{"compound": "Ga3Pd2RhY3", "space_group": "P-62m", "system": "in the Sc3RhPd2Ga3 lattice", "method": "OFR2", "theoretical energy gap [eV]": 0.00}
{"compound": "SnInAu2", "space_group": "Pmmn", "system": "orthorhombic Pmmn starting cell", "method": "LDA", "electronic density of states near the Fermi level (within about 0.2 eV) [states/eV per atom]": 0.328}
{"compound": "Pd10Au2SeS", "space_group": "I4/mmm", "method": "M06-SX", "electronic density of states near the Fermi level (within about 0.4 eV) [states/eV per atom]": 0.337}
{"compound": "A7 antimony", "method": "r2SCAN+D3(BJ)", "density [g cm⁻³]": 6.600, "avg. NN distance rNN [Å]": 2.916, "a-axis lattice constant [Å]": 4.328, "cell length c [Å]": 11.33, "average nearest-neighbor distance at the 3-coordinate Sb site [Å]": 2.916, "experimental value": "density = 6.69 g/cm³ (hexagonal, 293 K), a = 4.31, c = 11.279 Å (arsenic structure, 299 K, X-ray diffraction)"}
{"compound": "Ga5Cu2Ti", "space_group": "I4/mmm", "system": "+1% isotropic strain within the (001) plane", "method": "MS-PBEl", "electronic density of states near the Fermi level (within about 0.2 eV) [states/eV per atom]": 0.293}
{"compound": "Al4Pt2CoTa", "space_group": "P4/mmm", "method": "MACE-MPA-0 (machine-learned potential)", "mean atomic volume [Å^3/atom]": 14.5}
{"compound": "Ga2SeSTe", "space_group": "Cc", "method": "HSE", "remark": "doubtful", "hole conductivity effective mass (directional harmonic mean) [mₑ]": 0.536}
{"compound": "TaHf", "space_group": "Pm-3m", "system": "-2.25% equibiaxial strain in (001), other strain components zero", "method": "HSE", "remark": "without LO-TO splitting", "highest phonon wavenumber at q = 0 (without LO–TO splitting) [cm⁻¹]": 146}
{"compound": "Cu6Sn2BiSb", "space_group": "P-6m2", "method": "OFR2", "remark": "doubtful: the k-mesh, or the interpolation on it, may be too coarse", "electronic density of states near the Fermi level (within about 0.2 eV) [states/eV per atom]": 0.328}
{"compound": "C7H3IN4", "space_group": "P21", "system": "at a pressure of 3 GPa", "method": "HISS", "effective mass of electrons [mₑ]": 2.88}
{"compound": "orthorhombic silicon disulfide", "system": "-4.5% isotropic strain within the (010) plane", "method": "WC", "median energy of optical transitions [eV]": 7.267}
{"compound": "Li4HF3", "space_group": "Pm-3m", "method": "GGA-PBEsol", "mean atomic volume [Å^3/atom]": 8.1}
{"compound": "In3Ba2SrAsSb2", "space_group": "Amm2", "method": "GGA-PBEsol", "formation enthalpy [eV atom⁻¹]": -0.65}
{"compound": "Y4N3", "space_group": "R-3m", "system": "at a pressure of 16 GPa", "method": "PET-OMat-S (machine-learned potential)", "mean atomic volume [Å^3/atom]": 15.5}
{"compound": "AlS2", "space_group": "P-1", "method": "PET-OMat-S+D3(BJ) (machine-learned potential)", "remark": "doubtful: it relaxed to a cell whose proportions differ from the given one's by over 8%", "Hill shear modulus [GPa]": 16.74, "VRH-averaged elastic modulus E [GPa]": 41.01, "Poisson's ratio νH in the Hill approximation": 0.225}
{"compound": "Zn2AgMgSe4", "space_group": "Ama2", "method": "r²SCAN", "mean atomic volume [Å^3/atom]": 24.4}